DFT results

| Compound | Theory | Remark | 0 K thermochemical threshold energy [eV] |
|---|---|---|---|
| gas-phase dissociative electron attachment e⁻ + ZnMePh → ZnMe⁻ + Ph | r²SCAN-D4//ωB97X-D3(BJ) | not checked against measurements | 2.57 |
| gas-phase dissociative ionization e⁻ + SnMeBr2 → SnMeBr⁺ + Br + 2 e⁻ | CCSD(T)//ωB97X-D3(BJ) | not checked against measurements | 10.42 |
| gas-phase dissociative ionization e⁻ + InH2Me → InHMe⁺ + H + 2 e⁻ | PBE0-D3(BJ)//ωB97X-D3(BJ) | not checked against measurements | 9.13 |
| gas-phase dissociative ionization e⁻ + MgH(iPr) → MgH + iPr⁺ + 2 e⁻ | CCSD(T)//ωB97X-D3(BJ) | not checked against measurements | 9.64 |